Simulation summary

We ran r²SCAN on SrPd2SnSb in P4/nmm and found that its ε′(633 nm) is -8.9 and its imaginary part of the dielectric constant at a wavelength of 633 nm is 9.1.

We ran r²SCAN on SrLa2Ag2 in P4/mbm and found that its ε′(633 nm) is -8.1 and its imaginary part of the dielectric constant at a wavelength of 633 nm is 12.

We ran r²SCAN on TiPdCu4 in F-43m and found that its ε′(633 nm) is 5.9 and its imaginary part of the dielectric constant at a wavelength of 633 nm is 22.

We ran r²SCAN on Hf4RuRh3 in P4/mmm and found that its ε′(633 nm) is -1.9 and its imaginary part of the dielectric constant at a wavelength of 633 nm is 11.

When NdNi2Ge2 in I4/mmm is calculated with r²SCAN, the ε′(633 nm) is 1.6 and the imaginary part of the dielectric constant at a wavelength of 633 nm is 9.3.

When NbV3W4 in P4/mmm is calculated with r²SCAN, the ε′(633 nm) is -0.75 and the imaginary part of the dielectric constant at a wavelength of 633 nm is 25.

When Sr2Pt3Al9 in Cmcm is calculated with r²SCAN, the ε′(633 nm) is 20 and the imaginary part of the dielectric constant at a wavelength of 633 nm is 24.

We ran r²SCAN on Y6Mg23Au in Fm-3m and found that its ε′(633 nm) is -13 and its imaginary part of the dielectric constant at a wavelength of 633 nm is 21.